DFT results

Formula  Symmetry  Theory  Calculated band gap [eV]
Hf2TiTe9  P-1  HSE06+D3(BJ)  0.00
BaZn2AlGe  I4mm  LDA  0.00